DFT results

## Rh(EtCp)(chd) adsorbed on Rh(111) precovered with 7.6 CO per nm², 1.57 nm² cell, chd: 1,3-cyclohexadiene
rev-vdW-DF2 results
nearest surface Rh distance from adsorbate C: 2.27 Å
length of the longest C-C bond within the adsorbed species: 1.54 Å
longest rhodium-carbon bond length in the adsorbate: 2.38 Å